(010) orthorhombic Ni3LaB surface (No. 74), treated as non-magnetic | r2SCAN+rVV10 | workfunction: 4.15 eV